Computed values

Calculations on Ga<sub>4</sub>MoVZr (I-4m2) with hybrid DFT (HSE06) yield a bulk modulus of 157 GPa.

With DFT-PBEsol, we obtain for Br<sub>6</sub>GeTlY (P312) a lowest optical phonon at the zone centre (negative if imaginary) of 19.89 cm⁻¹.

With r2SCAN+rVV10, we obtain for the (001) face of ordered Sn<sub>0.5</sub>Ge<sub>0.25</sub>Si<sub>0.25</sub> (P2<sub>1</sub>/m) (H-terminated 7.0 Å slab) an ionization energy of 4.78 eV.

Calculations on a niobium atom occupying a tantalum lattice site (Nb<sub>Ta</sub>) in Mo<sub>6</sub>TaV (P4/mmm) (sublattice concentration 1/4) with DFT (r2SCAN) yield a density of states within about 0.4 eV of the Fermi level of 0.501 states/eV per atom.

Calculations on a tin atom occupying a gallium lattice site (SnGa) (10-fold site) in Ga<sub>4</sub>Ir<sub>2</sub>Sc (R-3m) (sublattice concentration 1/16) with DFT-PBEsol yield a substitution energy of 0.52 eV.

Calculations on the (11-20) surface of CoAl (P3m1) (6.7 Å film) with DFT-PBEsol yield a surface energy of 1.86 J/m2.

Calculations on the (100) face of MnPt<sub>2</sub>Zr (I4/mmm) (thickness t = 10.0 Å) with DFT (r2SCAN) yield a work function of 4.16 eV.

With hybrid DFT (HSE06), we obtain for an antimony atom occupying a silicon lattice site (SbSi) in Pt<sub>3</sub>Si<sub>2</sub>Sr (P6/mmm) (Sb doping level: 8.33%) a density of states within about 0.4 eV of the Fermi level of 0.397 states/eV per atom.

With MACE-MPA-0 (machine-learned potential), we obtain for a neutral scandium-site vacancy (VSc) in ordered Sc<sub>2</sub>Cd<sub>0.5</sub>Zn<sub>0.5</sub>O<sub>4</sub> (F-43m) (relative to the pure elements, supercell of 28 atoms) a formation energy of 12.70 eV.

Calculations on the (11-20) face of AlNV<sub>2</sub> (R-3m) (thickness t = 8.6 Å) with DFT (r2SCAN) yield a mean distance to the nearest neighbour of 2.128 Å, a distance between the film's outermost nuclei of 7.437 Å and a shortest distance between two atoms of 1.860 Å.

Calculations on a neutral carbon monovacancy (V_C) in yttrium manganese carbide (YMnC2) (P63/mmc, No. 194) (32-atom simulation cell) with MVS (remark: doubtful) yield a net spin moment of the cell of 24.11 μB.

Calculations on the (001) surface of CrGe2 (Pnma) (12.3 Å film) with DFT (LDA) yield a density of states within about 0.2 eV of the Fermi level of 0.524 states/eV per atom, a spin polarisation near the Fermi level of -4.88 % and a largest spin moment on one atom of 3.227 μB.

Calculations on a neutral Al-on-Ga antisite in GaAl3N2As2 (Pm) (32-atom cell) with r2SCAN+SOC yield a density of states within about 0.4 eV of the Fermi level of 0.027 states/eV per atom.

With hybrid DFT (HSE06), we obtain for the (001) face of Au<sub>2</sub>PdSn<sub>2</sub> (C2/c) (thickness t = 9.8 Å) (remark: doubtful) a density of states within about 0.2 eV of the Fermi level of 0.389 states/eV per atom.

With PET-OMAD-S (machine-learned potential), we obtain for a neutral rhodium-site vacancy (VRh) in Bi<sub>4</sub>Rh (C2/m) (30-atom cell, Rh-rich growth conditions) a formation energy of 1.08 eV.

With r2SCAN+D3(BJ), we obtain for a neutral P interstitial in SrGeP2O8 (C2/c) (48-atom cell, from the pure elements) a formation energy of 4.24 eV.

With optB88-vdW, we obtain for a neutral Pt vacancy (site 1 of 5) in Pt5Ni3Si8 (Pm) (32-atom cell) a density of states within about 0.4 eV of the Fermi level of 0.261 states/eV per atom.

Calculations on a neutral Sb-on-Rh antisite in VRhSb (F-43m) (24-atom cell) with DFT (r2SCAN) yield a mean outward shift of the defect site's first shell of neighbours of 0.179 Å and a largest shift of a host atom of 0.241 Å.

Calculations on the (110) face of CuLaRuY (F-43m) (thickness t = 4.9 Å) with WC yield a density of states within about 0.2 eV of the Fermi level of 0.756 states/eV per atom.

Calculations on CrFeMo<sub>2</sub>Ta<sub>2</sub> (C2/m) with DFT (r2SCAN) (remark: doubtful) yield an energy of mixing from Ta2Cr3Fe and Ta2Mo3Fe in the R-3m structure of 10.47 meV/atom.

With hybrid DFT (HSE06), we obtain for LaTi<sub>2</sub>Zn<sub>9</sub> (C2/m) a density of states within about 0.4 eV of the Fermi level of 0.303 states/eV per atom, a spin polarisation near the Fermi level of -12.67 % and a largest spin moment on one atom of 1.293 μB.

With TASK, we obtain for a freestanding sheet of Br<sub>6</sub>Li<sub>2</sub>Pd (P-31m) (3 monolayers) an electron affinity of 5.86 eV.

Calculations on a vanadium atom occupying a zirconium lattice site in GaTiZnZr (I-4m2) (sublattice concentration 1/8) with DFT (r2SCAN) yield a substitution energy of 0.73 eV.

With hybrid DFT (HSE06), we obtain for a phosphorus atom occupying a nitrogen lattice site (PN) in Br<sub>3</sub>FeH<sub>4</sub>N (P6<sub>3</sub>) (sublattice concentration 1/4) (remark: doubtful) a theoretical widest gap near the Fermi level of 2.753 eV.